First-principles data

Within DD-PBE0, a-InGaZnO$_4$ with interstitial H (structure 4, 168 atoms per cell, E$_F$ = E$_C$, μ = ½E(H$_2$)) (remark: a learned potential made the glass; not checked against measurements) is found to have a formation energy at the most stable site (charge +1) of -0.74 eV and a formation energy at the most stable site (charge -1, counting only the hydride at -1) of 0.25 eV. H_i in a-In-Ga-O (In:Ga = 3:1) (mean over samples, Fermi level at the conduction band minimum, against ½H$_2$) was studied in HISS (remark: a learned potential made the glass; not checked against measurements), where its formation energy at the most stable site (charge +1) equals -1.04 eV and its formation energy at the most stable site (charge -1, counting only the hydride at -1) equals 0.54 eV. interstitial H in a non-crystalline In-Ga-Zn mixed oxide (In:Ga:Zn = 1:3:6 by moles of metal) (structure 3, 154 atoms per cell, E$_F$ = E$_C$, μ = ½E(H$_2$)) was studied in HISS (remark: a learned potential made the glass; not checked against measurements), where its formation energy at the most stable site (charge +1) equals -0.41 eV, its formation energy at the most stable site (charge -1, counting only the hydride at -1) equals -0.04 eV and its formation energy at the most stable site (charge -1, as a hydroxyl beside two trapped electrons) equals 0.34 eV. vacant O site in amorphous In–Ga–Zn oxide (In:Ga:Zn = 1:2:1) (structure 4, 171 atoms per cell, E$_F$ = E$_C$, μ = ½E(O$_2$)) was studied in DD-PBE0 (remark: a learned potential made the glass; not checked against measurements), where its formation energy at the most stable site (charge +2) equals 2.99 eV and its formation energy at the most stable site (charge 0) equals 2.79 eV. vacant O site in amorphous In–Ga–Zn oxide (In:Ga:Zn = 3:2:1) (structure 6, 174 atoms per cell, E$_F$ = E$_C$, μ = ½E(O$_2$)) was studied in r²SCAN (remark: a learned potential made the glass; not checked against measurements), where its formation energy at the most stable site (charge +2) equals 1.73 eV and its formation energy at the most stable site (charge 0) equals 2.74 eV. Within HSE06, interstitial H in a non-crystalline In-Ga-Zn mixed oxide (In:Ga:Zn = 1:1:2 by moles of metal) (structure 8, 162 atoms per cell, E$_F$ = E$_C$, μ = ½E(H$_2$)) (remark: a learned potential made the glass; not checked against measurements; includes a lasting rearrangement of the glass) is found to have a formation energy at the most stable site (charge -1, as a hydroxyl beside two trapped electrons) of -0.21 eV. interstitial H in amorphous In-Zn oxide (In:Zn = 2:1) (168-atom sample no. 1, Fermi level at the conduction band minimum, against ½H2) was studied in HSE06 (remark: a learned potential made the glass; not checked against measurements), where its formation energy at the most stable site (charge +1) equals -1.46 eV and its formation energy at the most stable site (charge -1, counting only the hydride at -1) equals 1.10 eV. Within HSE06, interstitial H in a non-crystalline In-Ga-Zn mixed oxide (In:Ga:Zn = 1:4:1 by moles of metal) (structure 5, 174 atoms per cell, E$_F$ = E$_C$, μ = ½E(H$_2$)) (remark: a learned potential made the glass; not checked against measurements; the trap may ionise in a larger cell) is found to have a formation energy at the most stable site (charge -1, as a hydroxyl beside two trapped electrons) of 0.12 eV. interstitial H in a non-crystalline In-Ga-Zn mixed oxide (In:Ga:Zn = 2:1:3 by moles of metal) (structure 3, 162 atoms per cell, E$_F$ = E$_C$, μ = ½E(H$_2$)) was studied in r²SCAN (remark: a learned potential made the glass; not checked against measurements; includes a lasting rearrangement of the glass), where its formation energy at the most stable site (charge -1, as a hydroxyl beside two trapped electrons) equals 0.31 eV. a-In$_2$O$_3$ with interstitial H (structure 4, 180 atoms per cell, E$_F$ = E$_C$, μ = ½E(H$_2$)) was studied in r²SCAN (remark: a learned potential made the glass; not checked against measurements), where its formation energy at the most stable site (charge +1) equals -1.82 eV and its formation energy at the most stable site (charge -1, counting only the hydride at -1) equals 0.79 eV. a-Ga$_2$O$_3$ with interstitial H (structure 7, 180 atoms per cell, E$_F$ = E$_C$, μ = ½E(H$_2$)) was studied in HSE06 (remark: a learned potential made the glass; not checked against measurements; includes a lasting rearrangement of the glass), where its formation energy at the most stable site (charge -1, as a hydroxyl beside two trapped electrons) equals -0.52 eV. Within HSE06 (relaxed in HSE06), an O vacancy in amorphous In-Ga-Zn oxide (In:Ga:Zn = 1:1:4) (156-atom sample no. 2, Fermi level at the conduction band minimum, against ½O2) (remark: a learned potential made the glass; not checked against measurements) is found to have a formation energy at the most stable site (charge 0) of 2.71 eV.